Simulation summary

DD-PBE0 on HSE06 geometries gives a Si_{Hf}-Zr_{Hf} pair in monoclinic hafnium dioxide (charge +1, spin 1/2, about C1 symmetry, nucleus: O with 3 Hf at 2.04 to 2.14 Å, 2.7 Å from the atom with the most spin) an isotropic hyperfine interaction with the oxygen-17 nucleus of -5.48 MHz, an A_dip(¹⁷O) (A∥ = A_iso + 2A_dip) of -5.37 MHz, an electric quadrupole interaction constant eQV_zz/h of O-17 of 0.57 MHz and an atomic spin population (Voronoi partitioning) of 0.030 electrons.